First-principles data

1. Hf1 O4 Zr1 (space group Pc), carbon at the oxygen position next to a hydrogen interstitial defect (C_O–H_i), polar orthorhombic phase, Hf and Zr in alternate (001) planes, charge 0, spin 1/2, on the O site with 2 Hf and 1 Zr at a mean 2.11 Å, about C1 symmetry, nucleus: Zr with 6 O at 2.05 to 2.29 Å and 1 C at 2.30 Å, 2.3 Å from the atom with the most spin: HSE06 hybrid DFT (remark: this charge is never the stable one; the isotropic part is numerically unsure by about 3 MHz; the isotropic part lacks core polarization) principal ⁹¹Zr hyperfine value (smallest in size) -50.2 MHz, principal ⁹¹Zr hyperfine value (middle in size) -50.8 MHz, principal ⁹¹Zr hyperfine value (largest in size) -79.3 MHz
2. monoclinic ZrO2 (space group P21/c), F on O's site, charge 0, spin 1/2, on the O site with 3 Zr at a mean 2.09 Å, about C1 symmetry, nucleus: Zr with 7 O at 2.08 to 2.27 Å, 3.25 Å from the atom with the most spin: HSE06 hybrid DFT (remark: hardly checked against measurements for such a metal; much of the isotropic part may be the PAW potential's error; the isotropic part is numerically unsure by about 3 MHz; the orbital term is left out, and may be large; the isotropic part lacks core polarization) principal ⁹¹Zr hyperfine value (smallest in size) 15.5 MHz, principal ⁹¹Zr hyperfine value (middle in size) 31.8 MHz, principal ⁹¹Zr hyperfine value (largest in size) 35.9 MHz
3. α-quartz SiO2 (space group P3_221), zirconium at the silicon position next to a hydrogen interstitial defect (Zr_Si–H_i), charge 0, spin 1/2, about C1 symmetry, nucleus: Zr with 4 O at 1.93 to 2.19 Å, part of the defect and with the most spin: HSE06 hybrid DFT (remark: hardly checked against measurements for such a metal; this charge is never the stable one; much of the isotropic part may be the PAW potential's error; the isotropic part is numerically unsure by about 3 MHz; the orbital term is left out, and may be large; the isotropic part lacks core polarization) principal ⁹¹Zr hyperfine value (smallest in size) -286 MHz, principal ⁹¹Zr hyperfine value (middle in size) -310 MHz, principal ⁹¹Zr hyperfine value (largest in size) -335 MHz
4. diamond cubic Si (space group Fd-3m), zirconium interstitial defect (Zr_i), charge +2, spin 1, about C3v symmetry, nucleus: Zr with 10 Si at 2.52 to 2.85 Å, part of the defect and with the most spin: HSE06 hybrid DFT (remark: hardly checked against measurements for such a metal; much of the isotropic part may be the PAW potential's error; the isotropic part is numerically unsure by about 3 MHz; the orbital term is left out, and may be large; the isotropic part lacks core polarization) principal ⁹¹Zr hyperfine value (smallest in size) 26.2 MHz, principal ⁹¹Zr hyperfine value (middle in size) 26.2 MHz, principal ⁹¹Zr hyperfine value (largest in size) 35.5 MHz